cesium cerium promethium sulfide (Cs3CePm2S6) [C2/m] was studied in r2SCAN+rVV10 shifted to the HSE06 gap, where its refractive index at long wavelengths equals 2.02, its electronic permittivity equals 4.07, its refractive index at 589 nm equals 2.07, its birefringence at long wavelengths equals 0.061, its birefringence at 589 nm equals 0.072 and its Abbe number equals 25.
thallium copper plutonium sulfide (TlCuPu2S4) [Cmcm] was studied in r2SCAN shifted to the HSE06 gap, where its refractive index at long wavelengths equals 2.76, its electronic permittivity equals 7.60, its refractive index at 589 nm equals 2.92, its birefringence at long wavelengths equals 0.159, its birefringence at 589 nm equals 0.435 and its onset of direct absorption at 1 per μm equals 1.56 eV.
Within r2SCAN shifted to the HSE06 gap, lithium thallium fluoride (Li2TlF5) [Cmcm] is found to have a refractive index at long wavelengths of 1.50, an electronic permittivity of 2.24, a refractive index at 589 nm of 1.51, a birefringence at long wavelengths of 0.080, a birefringence at 589 nm of 0.088 and a Abbe number of 42.
Within r2SCAN shifted to the HSE06 gap, AuRhS2 [R-3m] is found to have a refractive index at long wavelengths of 3.24, an electronic permittivity of 10.5, a refractive index at 589 nm of 3.81, a birefringence at long wavelengths of 0.227, a birefringence at 589 nm of 0.475 and an onset of direct absorption at 1 per μm of 2.34 eV.
lead zirconium titanium oxide (Pb4Zr3TiO12) [I4mm] was studied in r2SCAN shifted to the HSE06 gap, where its refractive index at long wavelengths equals 2.34, its electronic permittivity equals 5.46, its refractive index at 589 nm equals 2.42, its birefringence at long wavelengths equals 0.010, its birefringence at 589 nm equals 0.013 and its Abbe number equals 21.
Within r2SCAN shifted to the HSE06 gap, europium aluminum tantalum oxide (EuAlTaO5) [C2/c] is found to have a refractive index at long wavelengths of 2.16, an electronic permittivity of 4.65, a refractive index at 589 nm of 2.45, a birefringence at long wavelengths of 0.022, a birefringence at 589 nm of 0.326 and an onset of direct absorption at 1 per μm of 1.83 eV.
Within r2SCAN+rVV10 shifted to the HSE06 gap, ordered Ga0.5Al0.5Sb [R3m] is found to have a refractive index at long wavelengths of 3.41, an electronic permittivity of 11.6, a refractive index at 589 nm of 4.16, a birefringence at long wavelengths of 0.023, a birefringence at 589 nm of 0.016 and an onset of direct absorption at 1 per μm of 1.13 eV.
francium sodium americium bromide (Fr2NaAmBr6) [Fm-3m] was studied in r2SCAN+rVV10 shifted to the HSE06 gap, where its refractive index at long wavelengths equals 1.74, its electronic permittivity equals 3.02, its refractive index at 589 nm equals 1.78, its onset of direct absorption at 1 per μm equals 2.65 eV, its calculated onset above band gap equals 0.13 eV and its onset of direct absorption at 10 per μm equals 6.20 eV.
Within r2SCAN shifted to the HSE06 gap, RbTl(BH4)2 [R-3m] is found to have a refractive index at long wavelengths of 1.69, an electronic permittivity of 2.87, a refractive index at 589 nm of 1.73, a birefringence at long wavelengths of 0.009, a birefringence at 589 nm of 0.009 and a Abbe number of 32.
Within r2SCAN shifted to the HSE06 gap with spin–orbit coupling, intermetallic CsRb3Cd2Pb2 [Pm] is found to have a refractive index at long wavelengths of 3.50, an electronic permittivity of 12.3, a refractive index at 589 nm of 3.02, a birefringence at long wavelengths of 0.751, a birefringence at 589 nm of 1.179 and an onset of direct absorption at 1 per μm of 0.72 eV.
Within r2SCAN+rVV10 shifted to the HSE06 gap, C8H21NO3Se [P-1] is found to have a refractive index at long wavelengths of 1.62, an electronic permittivity of 2.63, a refractive index at 589 nm of 1.64, a birefringence at long wavelengths of 0.069, a birefringence at 589 nm of 0.073 and a Abbe number of 56.
sodium nickel sulfide (NaNi2S3) [P-3m1] was studied in r2SCAN shifted to the HSE06 gap, where its refractive index at long wavelengths equals 3.40, its electronic permittivity equals 11.6, its refractive index at 589 nm equals 3.82, its birefringence at long wavelengths equals 1.186, its birefringence at 589 nm equals 0.661 and its onset of direct absorption at 1 per μm equals 1.21 eV.